Calculated properties

1. the reaction Si2H6* → 2 SiH3* on Si-terminated Mo3Si(110) precovered with 8.9 Si per nm², 1.35 nm² cell: RPBE//rev-vdW-DF2 (remark: it binds differently on the clean surface; the clean surface's value is doubtful) change in apparent activation energy relative to the clean surface, both measured from the gas phase 1.78 eV
2. clean Rh(111), band of the antisymmetric C-H stretch of CH3 bonded to two Rh (one mode per cell) at the reacting site after the step OMe* → O* + CH3* (earlier: OMe is adsorbed alone), 1.0 nm² cell: r2SCAN+rVV10 (remark: not checked against measurements; the product may have lower forms) infrared intensity per cell for polarization perpendicular to the surface 0.0 km/mol
3. 4H-SiC, Ge-O pair (GeSi–OC), 4H polytype, charge +1, spin 1/2, on the hexagonal site of C and the quasi-cubic site of Si, about Cs symmetry, nucleus: Si with 4 C at 1.87 to 1.89 Å, 3.09 Å from the atom with the most spin, mean of 2 alike: DD-PBE0 on HSE06 geometries atomic spin population (Voronoi partitioning) 0.008 electrons
4. p(2×2) asymmetric-dimer phase of bare Ge(100), band of the Ge-Cl stretch of Cl bonded to Ge (one mode per cell) at the reacting site after the step MoO2Cl2 → MoO2Cl* + Cl*, 1.3 nm² cell: rev-vdW-DF2 (remark: not checked against measurements; the product may have lower forms) infrared intensity per cell for polarization perpendicular to the surface 4.5 km/mol
5. a-Al2O3 on a-SiO2, Al atom (bonded to 4 O at 1.71 to 1.86 Å; 2.8 Å from the defect's centre; 0.7 Å into the amorphous Al2O3 from the interface) at an O vacancy (charge +2; 0.5 Å into the amorphous Al2O3 from the interface) in a stack: PBEsol ΔSCF on HSE06 geometries (remark: atoms' shifts narrowly missed their lab check; one small model of the interface; includes a wider rearrangement of the stack; the frozen core made Al's shifts 12% off in test molecules) defect-induced shift in the Al 2p binding energy of the same atom 1.20 eV, Al 2p initial-state shift referenced to the same atom without the defect 1.27 eV, final-state term of ΔE_B(Al 2p) relative to the same atom in the defect-free model -0.07 eV
6. Ge at an interstitial site near the interface between HfO2/SiO2 and strained Si0.75Ge0.25(001) (in-plane lattice parameter of Si), 1.4 Å into the amorphous SiO2 from interface 4, the lower (001) face of Si0.75Ge0.25 against SiO2, bonded to 3 O at charge +2, bonded to 1 H + 1 O + 2 Si at charge 0: HSE06 hybrid DFT (remark: one site in one model; one charge is only metastable; the defect moves or rebonds away from this site; not converged with the cell's size; this method missed its lab check) E(+2/0) − E_V, with E_V of Si0.75Ge0.25 -0.94 eV, E_C − E_t (+2/0, Si0.75Ge0.25) 1.86 eV, (+2/0) charge transition level above the VBM of amorphous HfO2 2.56 eV, separation between the amorphous HfO2 conduction-band edge and the +2/0 trap level, E_C − E_t 2.99 eV, (+2/0) charge transition level above the VBM of amorphous SiO2 3.15 eV, separation between the amorphous SiO2 conduction-band edge and the +2/0 trap level, E_C − E_t 4.32 eV
7. clean InAs (110), reaction CBr4(g) → CBr3* + Br* (dissociative adsorption; CBr3 goes to the In atom and Br to the As atom) at two bonded surface atoms (bare In and bare As), 1.57 nm² cell: rev-vdW-DF2//r2SCAN+rVV10 (remark: not checked against measurements; other bonds change too) energy of the product relative to the separated reactants -0.71 eV
8. bare CoSi2(111), ending in a Si-Co-Si trilayer, surface Si atom (bonded to 2 Co, and to 2 O of the adsorbate; 1.1 Å above the adsorbate-free surface's top heavy atom) beside reacted RuO4 (split into O3Ru (on Co and Si) and O (on Co and Si)), coverage 0.91 per nm²: RPBE ΔSCF on r2SCAN+rVV10 geometries (remark: its lab check passed, but had no case like this; other products may be lower) Si 2p3/2 core-level binding energy relative to E_F (calibrated against one experimental peak) 99.98 eV, Si 2p3/2 core-level shift with respect to the substrate line 0.49 eV
9. antiferrodistortive SrTiO3, substitutional Hg impurity at the Ti site (HgTi), charge -1, spin 1/2, about C1 symmetry: r2SCAN on HSE06 geometries (remark: this charge is never the stable one; some of the distortion may be the host's own) total spin population on the Hg atoms 0.26 electrons, total spin population on the O atoms 0.71 electrons, total spin population on the Sr atoms -0.01 electrons, total spin population on the Ti atoms 0.05 electrons
10. monoclinic ZrO2 (space group P21/c), N on O's site next to Sr on Zr's site, charge +2, spin 1/2, on the O site with 3 Zr at a mean 2.09 Å, about C1 symmetry, nucleus: Zr with 7 O at 2.01 to 2.32 Å and 1 N at 2.63 Å, 2.63 Å from the atom with the most spin: r2SCAN on HSE06 geometries (remark: the isotropic part is numerically unsure by about 3 MHz; the isotropic part lacks core polarization; in a test radical the isotropic part was over 25% off the all-electron value) a_iso(⁹¹Zr) -9.45 MHz
11. ferroelectric o-phase (Pca21) HfO2 (001) layer between two grounded Ti-terminated TiN (111) contacts, 8 cation planes thick, rock-salt TiN strained to fit the film, abrupt single-domain model, polarization counted from cubic fluorite, with 1/2 O added for each outermost cation at its top interface, polarized away from the top interface, planes counted from the interface that the polarization points away from: r2SCAN+rVV10 (remark: not checked against measurements) cation–anion polar displacement along the film normal in cation plane 1 0.33 Å, cation–anion polar displacement along the film normal in cation plane 2 0.28 Å, cation–anion polar displacement along the film normal in cation plane 3 0.29 Å, cation–anion polar displacement along the film normal in cation plane 4 0.30 Å, cation–anion polar displacement along the film normal in cation plane 5 0.30 Å, cation–anion polar displacement along the film normal in cation plane 6 0.30 Å
12. a-InGaZnO (In:Ga:Zn = 1:4:1), O atom (bonded to 1 In and 2 Ga; 3.40 Å from the defect) at an O vacancy (charge 0; the missing O was bonded to 1 In and 2 Ga; nearest metals In at 1.2 Å, Ga at 1.6 Å, Ga at 3.2 Å, Ga at 3.3 Å and Ga at 3.4 Å): r2SCAN meta-GGA (remark: such values missed their lab check; a learned potential made the glass; includes a lasting rearrangement of the glass; the sign means little, as η is near 1) ¹⁷O NMR quadrupolar coupling parameter C_Q -4.02 MHz, quadrupolar asymmetry parameter η_Q 0.99
13. reaction acac* → CH3C(O)CHC(CH2)O* + H* on Al/Cu-terminated η2-CuAl(001) (axes b < c < a), acac: acetylacetonate: harmonic transition-state theory on RPBE//rev-vdW-DF2 log10 k_fwd (s⁻¹) at 200 °C 0.9, log10 k_fwd (s⁻¹) at 300 °C 2.7, log10 k_fwd (s⁻¹) at 400 °C 4.0, common logarithm of the rate constant of the back reaction in s⁻¹ per site, at 300 °C and unit coverages 1.2
14. a-Y2O3, reaction Y-O + NH3 → Y-NH2 + H-O of one molecule with one Y-O bond, at one 2.12 Å bond picked for a low transition state, with the attacked Y bonded to 5 O, and the leaving O to 4 Y at angles of 96°, 98° and 160° to the bond: PBE0-D3(BJ) on r2SCAN+rVV10 geometries (remark: the same calculation in r2SCAN+rVV10 missed its lab check on reaction energies; a learned potential made the glass; other bonds change too; the search is unsure in glasses with a metal; the attacked bond doesn't fully break) Δ_rE relative to the infinitely separated molecule and glass, negative if exoergic -0.53 eV
15. zinc-blende BP (space group F-43m), interstitial Co, charge +1, 2 unpaired electrons, no free-carrier scattering: PBEsol (partly with r2SCAN force constants) + T-matrix and Boltzmann transport (remark: the same calculation in r2SCAN missed its lab check on dopants that give free carriers; leaves out scattering by the defect's spin or reorientation; from a small supercell, whose images affect the defect strongly) lattice thermal conductivity at room temperature for a defect concentration of 1 × 10¹⁷ cm⁻³ 492 W m-1 K-1, phonon heat conductivity for 1 × 10¹⁸ defects per cubic centimetre at room temperature 464 W m-1 K-1, κ_ph (T = 300 K, n_def = 1 × 10¹⁹ cm⁻³) 352 W m-1 K-1, lattice thermal conductivity (LTC) with 1 × 10^20 defects/cm^3 at room temperature 180 W m-1 K-1, κ_lat(300 K) at a defect concentration of 1×10²¹ cm⁻³ 62.5 W m-1 K-1
16. HfZrO4 (space group P21), C on Hf's site, an ordered alloy: HSE06 hybrid DFT (remark: a further charge may be stable; the carriers may be the host's own; a charge may not be stable) most positive thermodynamically stable charge state 3 e
17. reaction Si3H8* + Br* → SiH3SiH2SiH2* + HBr* on Si-terminated tetragonal WSi2(112) precovered with 6.4 Br per nm², 1.24 nm² cell: harmonic transition-state theory on r2SCAN+rVV10//rev-vdW-DF2 (remark: the same calculation in rev-vdW-DF2 missed its lab check on clean surfaces' barriers; the surface itself rearranges; the layer rearranges into a lower form than its reference; the layer has a lower arrangement that the search missed; the barrier may be too high, as the path starts above the reactants' lowest state; the layer rearranges into a higher form than its reference, and a lower one may exist) common logarithm of the rate constant of the back reaction in s⁻¹ per site, at 300 °C and unit coverages 2.7
18. β-Ga2O3 (space group C2/m), Ca on Ga's site next to a vacancy of O, charge 0, spin 1/2, on the O site with 3 Ga at a mean 1.91 Å and the Ga site with 6 O at a mean 2.00 Å, about C1 symmetry, nucleus: O with 3 Ga at 1.85 to 1.97 Å, 3.28 Å from the atom with the most spin: PBEsol on HSE06 geometries (remark: this charge is never the stable one) ¹⁷O A_iso -17.2 MHz, ¹⁷O anisotropic hfi parameter (A∥ − a)/2 -1.79 MHz, ¹⁷O quadrupole coupling constant 4.61 MHz, atomic spin population (Voronoi partitioning) 0.023 electrons
19. a C dangling bond (backed by three C, a C on a Si site of the top layer) with B in place of the C near the interface of SiO2 on the polar faces of 4H-SiC (model 4), 1.1 Å into the 4H-SiC from interface 1, the Si face, (0001), of 4H-SiC against SiO2: r2SCAN meta-GGA (remark: one site in one model; shallow levels aren't counted) lowest-energy charge state throughout the 4H-SiC gap 0.00 e
20. reaction of the OH⁻ anion with In(OH)2(H2O)–PH2 (model compound for InP) that cleaves the In–P linkage in water, 2 further explicit waters, etchant at 1 mol/L, hydrolysis: PBE0-D3(BJ)/SMD//B3LYP-D4 (remark: this method missed its lab check; the metal has fewer neighbors than in many solids, so may react far more easily than its film; the metal may hold too few waters; ωB97M-V's barriers on metals are below measured ones) overall free-energy barrier ΔG‡ (25 °C, largest climb from the reactants or any earlier minimum) 113.4 kJ mol⁻¹, common logarithm of the transition-state theory (TST) rate per bond per second in 1 molar etchant at 25 °C -7.1
21. ordered In0.25Al0.75P (space group P-43m), substitutional Pd impurity at the Al site (PdAl), an ordered alloy: G0W0 from r2SCAN + r2SCAN relaxation energies (remark: less sure for a partly filled d or f shell; a charge may not be stable; the host's gap may be too narrow; a doubtful quasiparticle; not converged with the cell's size; not checked against measurements) E(2+/+) - E_VBM 0.05 eV
22. Ge(001)-(2×1):H surface, apart from the reacting sites, reaction SiH3Cl(g) → SiH3* + Cl* (dissociative adsorption; SiH3 goes to the Ge atom and Cl to the Sn atom) at neighbouring atoms of two dimers in one row (bare Ge and bare Sn), 2.56 nm² cell: HSE06-D3(BJ)//r2SCAN+rVV10 with a ωB97M-V cluster correction (remark: not checked against measurements) precursor-state adsorption energy before reaction (negative = bound) -0.60 eV, energy of the product relative to the separated reactants -1.80 eV
23. amine-functionalized monoclinic HfO2(001) bearing 3.8 bridging NH2 and 3.8 bridging OH groups per square nanometer, O atom (bonded to H and O; accepting an H bond from N, donating an H bond to O) of intact adsorbed H2O2, coverage 0.95 per nm²: r2SCAN+rVV10 (remark: the surface is metastable, as it has a lower form) O-H bond distance 1.00 Å, bond length d(O-O) 1.47 Å, length of the hydrogen bond accepted from nitrogen, measured between H and the acceptor 2.27 Å, H-bond distance between its own H and the accepting O atom 1.67 Å, Δz above the uppermost heavy atom of the adsorbate-free surface 1.2 Å
24. a-InGaZnO (In:Ga:Zn = 2:1:3), O atom (bonded to 2 In and 2 Zn; 3.37 Å from the defect) at an O vacancy (charge 0; the missing O was bonded to 1 Ga and 2 Zn; nearest metals Ga at 1.4 Å, Zn at 1.5 Å, Zn at 2.1 Å, Zn at 3.1 Å and In at 3.5 Å): LAK on r2SCAN geometries (remark: such values missed their lab check; a learned potential made the glass) ¹⁷O NMR quadrupolar coupling parameter C_Q 1.97 MHz